Calculated properties

α-quartz SiO2(0001), geminal silanol density 9.7 nm⁻², band of the symmetric Si-C stretch of CH3 bonded to Si (mixed with the symmetric Si-O stretch of O bonded to two Si; one mode per cell) at the reacting site after the step O-H* + SiMe3(NMe2) → O-SiMe3* + HNMe2, cell covering 1.4 square nanometres
functional: DFT-PBEsol
remark: not checked against measurements; the product may have lower forms; less sure, as it couples to atoms that were held
integrated IR absorption intensity per cell, polarised along the surface normal: 2.3 km/mol

a-InGaZnO4 with 6.9 surface OH sites per nm², band of the C-C stretch of CH3 bonded to C (mixed with the rock of CH3 bonded to C; the 2nd highest in wavenumber of 3 such; one mode per cell) at the reacting site before the step O-H* + O-SiH2(NHtBu)* → (O)2SiH2* + tBuNH2 (earlier: SiH2(NHtBu)2 binds at O-H and loses NHtBu as tBuNH2), cell covering 1.2 square nanometres
functional: r²SCAN+rVV10
remark: not checked against measurements; one small patch, and a learned potential made the glass
integrated IR absorption intensity per cell, polarised along the surface normal: 0.1 km/mol

β-Si3N4(10-10) with 4.5 NH2 and 4.5 NH per nm², band of the rock of NH2 bonded to Si (one mode per cell) at the reacting site after the step N-H* + SiMe3(NMe2) → N-SiMe3* + HNMe2, 1.3 nm² cell
functional: r²SCAN+rVV10
remark: not checked against measurements; the product may have lower forms
integrated IR absorption intensity per cell, polarised along the surface normal: 8.0 km/mol

Si(100)-(2×1), with one NH2 and one H on each dimer, and every NH2 on the same side of the row, band of the scissor of NH2 bonded to Si (3 modes per cell) at the reacting site before the step N-H* + SiMe3(NMe2) → N-SiMe3* + HNMe2, 1.2 nm² cell
functional: r²SCAN+rVV10
remark: not checked against measurements
integrated IR absorption intensity per cell, polarised along the surface normal: 30 km/mol